compound & symmetry & case & method & remark & result \\
\hline
monoclinic O$_{2}$Zr & - & $\mathrm{Nb_{Zr}}$-$\mathrm{H_{i}}$, charge +1, spin 1/2, about C1 symmetry, nucleus: Zr with 7 O at 2.05 to 2.26 Å, 3.41 Å from the atom with the most spin & r2SCAN on HSE06 geometries & hardly checked against measurements for such a metal; the isotropic part lacks core polarization; in a test radical the isotropic part was over 25% off the all-electron value & axial ⁹¹Zr hyperfine coupling b (A∥ = a + 2b) 0.51 MHz \\
SeZn & - & $\mathrm{Va_{Se}}$-$\mathrm{Va_{Se}}$, charge +2, atom: Zn with 3 Se at 2.36 to 2.38 Å, 3.1 Å from the defect & PBEsol ΔSCF on r2SCAN geometries & such values missed their lab check, which had only other elements & core-level Zn 2p binding-energy shift (relative to the perfect crystal) 1.12 eV \\
AlN & - & $\mathrm{Be_{Al}}$-$\mathrm{Ge_{Al}}$, charge -1, spin 1/2, about Cs symmetry, nucleus: Al with 4 N at 1.89 to 1.90 Å, 5.19 Å from the atom with the most spin, mean of 2 alike & r2SCAN on HSE06 geometries & this charge is never the stable one; rough, as it's sensitive to the k-mesh; the isotropic part lacks core polarization & isotropic ²⁷Al hyperfine coupling a 20.7 MHz; axial ²⁷Al hyperfine coupling b (A∥ = a + 2b) 0.49 MHz \\
HfO2 & Pca21 & F on O's site next to a vacancy of O, charge 0, spin 1/2, on the O site with 3 Hf at a mean 2.10 Å and the O site with 4 Hf at a mean 2.18 Å, about C1 symmetry, nucleus: Hf with 5 O at 2.05 to 2.33 Å and 1 F at 2.33 Å, with the most spin & r2SCAN on HSE06 geometries & the electron may be partly the host's own & net spin on the atom (in its Voronoi cell) 0.235 electrons \\